We ran rev-vdW-DF2//r2SCAN+rVV10 on the reaction H2S(g) → S(surface) + H2(g) on Ru(101̄0) surface carrying 2.2 adsorbed sulfur atoms per nm², with no termination before adsorption (0.92 nm² cell) (remark: r2SCAN+rVV10 missed its lab check; r2SCAN+rVV10's magnetism here may be an artefact) and found that its mean reaction energy (from zero up to this coverage) is -2.83 eV.

When the reaction NH2(surface) + 1/2 Br2(g) → Br(surface) + 1/2 N2(g) + H2(g) on GaN(101̄0):NH₂,H (one NH₂ per top Ga, one H per top N) with 6.1 NH₂ nm⁻² → Br (0.99 nm² cell) is calculated with RPBE//r2SCAN+rVV10 (remark: not checked against measurements), the mean reaction energy (from zero up to this coverage) is -0.44 eV.

When the reaction HBr(g) → HBr(surface, split or whole) on initially bare GaAs(110), after adsorbing 0.7 HBr per nm² (1.35 nm² cell) is calculated with rev-vdW-DF2//r2SCAN+rVV10 (remark: r2SCAN+rVV10 missed its lab check on metals), the mean reaction energy (from zero up to this coverage) is -1.26 eV.

We ran rev-vdW-DF2//r2SCAN+rVV10 on the reaction HBr(g) → Br(surface) + 1/2 H2(g) on Rh(100) surface carrying 7.0 adsorbed bromine atoms per nm², with no termination before adsorption (1.15 nm² cell) (remark: r2SCAN+rVV10 missed its lab check; its electronic state is in doubt; r2SCAN+rVV10's magnetism here may be an artefact) and found that its mean reaction energy (from zero up to this coverage) is -1.63 eV.

We ran r2SCAN+rVV10 on the reaction HBr(g) → HBr(surface, split or whole) on pristine (2×2) adatom–rest-atom Si(111) slab after HBr adsorption at 7.8 per nm² (1.53 nm² cell) (remark: this method missed its lab check on metals; a rebuilt layer, which a real surface needn't reach) and found that its mean reaction energy (from zero up to this coverage) is -1.85 eV and its mean reaction energy (from 5.9 per nm² up to this coverage) is -0.46 eV.

We ran r2SCAN+rVV10 on the reaction H2O(g) → O(surface) + H2(g) on initially clean, unterminated 4H-SiC(112̄0) after adsorbing 0.9 nm⁻² of O (1.07 nm² cell) (remark: this method missed its lab check on metals; a rebuilt layer, which a real surface needn't reach; this coverage is unstable against its neighbours, or a lower structure was missed) and found that its mean reaction energy (from zero up to this coverage) is -0.39 eV.

We ran RPBE//r2SCAN+rVV10 on the reaction O(g) → O(surface) on initially bare InP(110), after adsorbing 8.2 O per nm² (1.47 nm² cell) (remark: r2SCAN+rVV10 missed its lab check on metals; a rebuilt layer, which a real surface needn't reach) and found that its mean reaction energy (from zero up to this coverage) is -5.54 eV.

When the reaction HF(g) → HF(surface, split or whole) on initially clean α-Al₂O₃(11̄02) surface after adsorption of 8.2 HF molecules per nm² (1.22 nm² cell) is calculated with HSE06//r2SCAN+rVV10 (remark: not checked against measurements), the mean reaction energy (from zero up to this coverage) is -1.93 eV and the mean reaction energy (from 6.6 per nm² up to this coverage) is -1.87 eV.